Simulation summary

| Formula | Space group | Theory | ΔHf [eV atom⁻¹] |
|---|---|---|---|
| hexagonal Y₂GeC | P6₃/mmc | SevenNet-l3i5 (machine-learned potential) | -0.5 |